Simulation summary

copper phosphide (CuP2) (P2_1/c) by r²SCAN → theoretical direct gap Eg^dir 1.01 eV